monoclinic Sc2GeO5 (C2/c)
functional: WC
hole effective mass (harmonic mean over directions): 2.683 m_0

orthorhombic ordered In0.2Al0.8P0.4As0.6 (Imm2)
functional: DFT (LDA)
electron band mass: 0.34 m_0